{"formula": "Dy3Mg2MoS8", "sg": "P-43m, no. 215", "xc": "DFT (r2SCAN)", "formation enthalpy [eV atom⁻¹]": -1.88}
{"formula": "hexagonal CdSe", "lab value": "formation enthalpy = -146.2 kJ/mol (α, 298.15 K, vapour pressure)", "xc": "DFT (PBE)", "formation enthalpy [eV atom⁻¹]": -0.63}